First-principles data

BH2F → BH2 + F (gas phase) / B2GP-PLYP-D3(BJ)//ωB97X-D3(BJ) (remark: not checked against measurements) / bond dissociation energy at 0 K 7.21 eV
gas-phase dissociation SiMe(vinyl) → SiMe + C2H3 / CCSD(T)//ωB97X-D3(BJ) (remark: not checked against measurements) / bond dissociation energy at 0 K 3.63 eV